Computed values

Calculations on Sb replacing Ge (site 4 of 5) in Ge$_{5}$Si$_{9}$ in R3m, no. 160 (1 out of 15) with DFT (PBEsol) yield a substitution energy of 1.07 eV.